- LiZnN (P4̄3m, no. 215): PET-MAD-S 1.6 (machine-learned potential) Voigt–Reuss–Hill shear modulus 77.17 GPa, Young's modulus (Voigt–Reuss–Hill average) 186.8 GPa, highest zone-center phonon frequency of the computed cell 555.8 1/cm, energy per atom referenced to the F4̄3m atomic arrangement 61.90 meV per atom, isotropic Poisson ratio (VRH) 0.211, longitudinal sound velocity vl (polycrystalline) 6.642 km/s